compound & space group & case & method & result \\
\hline
beta-Si3N4 & P63/m & +1.5% biaxial strain in the (0001) plane & PET-OMat-S (machine-learned potential) & strain energy E$_s$ 7.763 meV/atom; average of the two in-plane principal stresses (tension taken as positive) 7.664 GPa \\
hexagonal Al$_3$CuMg$_3$Si$_2$ & P$\bar{6}$2m & - & r2SCAN meta-GGA & room-temperature resistivity 19.8 uOhm cm \\
cubic ordered AgCl$_{0.75}$Br$_{0.25}$ & Pm$\bar{3}$m & - & DFT (PBEsol) & V/N 20.9 Å^3/atom \\
monoclinic ordered In$_{0.75}$Ga$_{0.25}$P$_{0.25}$Sb$_{0.75}$ & Pm & +1.5% [001]/[010] shear strain & SOGGA & softest optical mode frequency at q = 0 (negative if unstable) 21.88 cm^-1 \\
LaPtSb & F-43m & - & HSEsol & theoretical smallest direct gap 0.760 eV \\
trigonal Ti$_2$VSiC$_4$ & P3m1 & uniaxially strained by -1% along [11$\bar{2}$0] & HSE12s & density of states N(E) averaged over approximately E$_F$ ± 0.2 eV 0.196 states/eV per atom; strain energy E$_s$ 1.025 meV/atom; uniaxial stress σ (positive in tension) -2.803 GPa \\
rhombohedral Al$_2$SrB$_2$O$_7$ & R32 & - & DFT (PBEsol) & formation energy from the elements -2.91 eV/atom \\
monoclinic Ga$_2$AgCuBr$_8$ & C2 & at 4.5 GPa & DFT (PBEsol) & static dielectric constant κ 6.3 \\